{"formula": "fcc Cu Σ17(410)[001] STGB with a solute P atom", "case": "one Cu atom replaced by solute per 0.79 nm² of GB, 1.1 Å from the boundary plane", "xc": "DFT-r2SCAN", "remark": "this method missed its lab check", "segregation energy ΔE_seg from a bulk Cu substitutional site (negative if bound) [eV]": -0.79}